β-Si3N4 (P63/m), P on Si's site next to a vacancy of N, charge -1, spin 1/2, on the N site with 3 Si at a mean 1.74 Å, about C1 symmetry, nucleus: Si with 4 N at 1.73 to 1.74 Å, 3.14 Å from the atom with the most spin | HSE06 (remark: this charge is never the stable one; the isotropic part lacks core polarization) | principal ²⁹Si hyperfine value (smallest in size) -33.0 MHz | principal ²⁹Si hyperfine value (middle in size) -33.3 MHz | principal ²⁹Si hyperfine value (largest in size) -38.7 MHz
a-SiOCN (11 at.% H, Si40O40N18C10H14 supercell), reaction Si-N + H2 → Si-H + H-N of one molecule with one Si-N bond, for cleavage of one typical 1.77 Å bond between the Si under attack (bound to 1 O, 2 N, 1 C) and the departing N (bound to 3 Si, at 107° and 122° to that bond) | rev-vdW-DF2 on r2SCAN+rVV10 geometries (remark: the same calculation in r2SCAN+rVV10 missed its lab check on reaction energies; the glass is a bond-switching model; the attacked bond doesn't fully break) | reaction energy (from the free gas and the empty glass, negative if favourable) 1.43 eV
reaction InHI2(g) + e⁻ → InHI(g) + I⁻(g) | CCSD(T)//ωB97X-D3(BJ) (remark: not checked against measurements) | thermochemical threshold energy at 0 K -0.17 eV
clean monoclinic HfO2(001) slab, surface Hf atom (bonded to 5 O, and to Cl of the adsorbate; 0.8 Å below the adsorbate-free surface's top heavy atom; Hf-O 1.93 to 2.33 Å, Hf-adsorbate Cl 2.77 Å; one of 2 alike) beside reacted BCl3 (split into BCl2 (on Hf and O) and Cl (on Hf)), adsorbate coverage of 0.95 per nm² | HSE06 ΔSCF on r2SCAN+rVV10 geometries (remark: its lab check passed, but had no case like this; the surface is metastable, as it has a lower form; other products may be lower; less sure for a transition metal in a compound) | core-level Hf 4f7/2 binding-energy shift (relative to the substrate's own line) 0.30 eV